* amorphous InGaZnO4 (cooled at 270 K/ps), In atom (with a share of the trapped electrons; neighbours O at 2.10, 2.24, 2.26 and 2.38 Å; nearest metal In at 2.95 Å; 2.73 Å from the defect) at an O vacancy holding one H (charge -1; as H on metal; the missing O was bonded to 2 In and 1 Ga; nearest metals Ga at 1.6 Å, In at 2.1 Å, In at 2.7 Å, Ga at 3.5 Å and Ga at 3.6 Å): r2SCAN (remark: not checked against measurements; a learned potential made the glass; it may ionize in a larger cell; metals trap two of the electrons, and in HSE06 such forms are almost never as stable as charge +1; without the cell's charged background, about 0.2 eV higher per unit of positive charge; with the core hole its sign may differ) initial-state In 1s binding-energy shift (relative to its element's mean in the defect-free film) 0.21 eV, initial-state In 1s binding-energy shift (relative to the same atom without the defect) -0.12 eV